Calculated properties

crystal & space group & case & theory & result \\
\hline
V2CuC & R3m & - & r²SCAN & density of states within about 0.2 eV of the Fermi level 0.895 states/eV per atom; mean Fermi velocity 2.403 10⁵ m/s; Drude plasma energy (mean over directions) 4.022 eV; Drude plasma energy (in the basal plane) 4.053 eV; Drude plasma energy (along c) 3.960 eV; resistivity times mean free path, ρλ (mean over directions) 8.584 10⁻¹⁶ Ω m² \\
orthorhombic zirconium molybdenum silicide ZrMoSi₂ & Pmm2, no. 25 & - & r²SCAN & density of states within about 0.2 eV of the Fermi level 0.452 states/eV per atom; mean Fermi velocity 5.524 10⁵ m/s; Drude plasma energy (mean over directions) 5.019 eV; resistivity times mean free path, ρλ (mean over directions) 12.59 10⁻¹⁶ Ω m² \\
hexagonal Mg-Co compound MgCo₅ & P6̄2m, no. 189 & - & PBEsol+SOC & density of states within about 0.2 eV of the Fermi level 1.017 states/eV per atom; largest spin moment on one atom 1.496 μB; largest orbital moment on one atom, in size 0.085 μB \\
hexagonal yttrium silver telluride Y₂Ag₂Te & P6̄m2, no. 187 & on the lattice of Y2Cu2Te & HSEsol & density of states within about 0.2 eV of the Fermi level 0.464 states/eV per atom \\
tetragonal Pt-Cu-Al compound Pt₂CuAl & I4/mmm, no. 139 & - & LAK & density of states within about 0.2 eV of the Fermi level 0.225 states/eV per atom; mean Fermi velocity 10.19 10⁵ m/s \\
hexagonal Ta-Nb compound Ta₄Nb₃ & P6/mmm, no. 191 & -2.4% biaxial strain in the (0001) plane & AM05 & density of states within about 0.2 eV of the Fermi level 0.833 states/eV per atom; energy relative to the unstrained cell 23.79 meV/atom; mean in-plane stress, positive in tension -9.662 GPa \\
orthorhombic V-Ru compound V₅Ru & Cmmm, no. 65 & -0.75% biaxial strain in the (100) plane & GGA-PBEsol & density of states within about 0.2 eV of the Fermi level 0.924 states/eV per atom; energy relative to the unstrained cell 1.274 meV/atom; mean in-plane stress, positive in tension -2.270 GPa \\
trigonal Ca-In-Sn compound CaIn₂Sn₂ & P3̄m1, no. 164 & - & r²SCAN & density of states within about 0.2 eV of the Fermi level 0.216 states/eV per atom; Drude plasma energy (mean over directions) 2.827 eV; Drude plasma energy (in the basal plane) 3.164 eV; Drude plasma energy (along c) 1.988 eV; resistivity times mean free path, ρλ (mean over directions) 42.89 10⁻¹⁶ Ω m²; resistivity times mean free path, ρλ (in the basal plane) 34.96 10⁻¹⁶ Ω m² \\
TiPtSSe3 & Pm & - & rVV10 & density of states within about 0.2 eV of the Fermi level 0.104 states/eV per atom; shear modulus (Hill average) 23.36 GPa; Young's modulus (Hill average) 59.29 GPa; Poisson's ratio (Hill average) 0.269 \\
tetragonal zirconium ruthenium nitride ZrRuN & P4/nmm, no. 129 & - & r2SCAN-L & density of states within about 0.2 eV of the Fermi level 0.698 states/eV per atom \\
tetragonal Sc-Nb-Al compound ScNb₂Al₄ & I4/mmm, no. 139 & - & HSE & density of states within about 0.2 eV of the Fermi level 0.267 states/eV per atom \\
tetragonal Ir-Ni-Cu compound IrNiCu₄ & P4/mmm, no. 123 & - & DFT-LDA & density of states within about 0.2 eV of the Fermi level 0.766 states/eV per atom \\
HfZr3C2N2 & Pmmm & on the lattice of HfTi3C2N2 & r2SCAN+SOC & density of states within about 0.2 eV of the Fermi level 0.209 states/eV per atom \\
cubic Cu₃PSe₄ & P4̄3m, no. 215 & -0.5% biaxial strain in the (001) plane & DFT-LDA & density of states within about 0.2 eV of the Fermi level 0.368 states/eV per atom \\
tetragonal lanthanum rhodium zinc germanide La₂Rh₄ZnGe₃ & P4̄m2, no. 115 & - & HSE & density of states within about 0.2 eV of the Fermi level 0.544 states/eV per atom \\
tetragonal Ta₂Si₃C₄Ge & I4̄m2, no. 119 & -4.5% biaxial strain in the (110) plane & optB88-vdW & density of states within about 0.2 eV of the Fermi level 0.540 states/eV per atom \\
rhombohedral scandium nitride Sc₂N & R3̄m, no. 166 & - & r2SCAN+rVV10 & density of states within about 0.2 eV of the Fermi level 0.762 states/eV per atom \\
tetragonal Sc-Hf-Cu compound Sc₄HfCu & P4/mmm, no. 123 & - & WC & density of states within about 0.2 eV of the Fermi level 1.283 states/eV per atom \\
LaPtGe3 & I4mm & +3% uniaxial strain along [001] & r²SCAN & density of states within about 0.2 eV of the Fermi level 0.244 states/eV per atom; energy relative to the unstrained cell 6.452 meV/atom; uniaxial stress, positive in tension 3.280 GPa \\
PbCdSn2Sb4 & I-4 & +1.6% biaxial strain in the (001) plane, other dimensions held & HSE & density of states within about 0.2 eV of the Fermi level 0.170 states/eV per atom; energy relative to the unstrained cell 4.836 meV/atom; mean in-plane stress, positive in tension 1.234 GPa \\
cubic Pd-Au-Sn compound PdAuSn & F4̄3m, no. 216 & - & DFT-LDA & density of states within about 0.2 eV of the Fermi level 0.463 states/eV per atom; mean Fermi velocity 9.485 10⁵ m/s \\
monoclinic Pd-Cu compound Pd₂Cu₃ & C2/m, no. 12 & - & HSE & density of states within about 0.2 eV of the Fermi level 0.223 states/eV per atom \\
rhombohedral Ba-Ni-In compound Ba₂Ni₂In & R3̄m, no. 166 & - & HSEsol & density of states within about 0.2 eV of the Fermi level 0.769 states/eV per atom \\
Mg2YAg3 & P4/mmm & on the lattice of Mg2YPd3 & r²SCAN & density of states within about 0.2 eV of the Fermi level 0.494 states/eV per atom; Drude plasma energy (mean over directions) 6.170 eV; Drude plasma energy (in the basal plane) 6.521 eV; Drude plasma energy (along c) 5.399 eV; resistivity times mean free path, ρλ (mean over directions) 11.09 10⁻¹⁶ Ω m²; resistivity times mean free path, ρλ (in the basal plane) 10.37 10⁻¹⁶ Ω m² \\